| compound | space group | method | remark | mixing energy relative to Cd6SnO8 and Zn6SnO8 in the Fm-3m structure [meV per atom] |
|---|---|---|---|---|
| Zn5CdSnO8 | Immm | HSE06 | doubtful: the cell and its end members may not have kept one structure | 27.05 |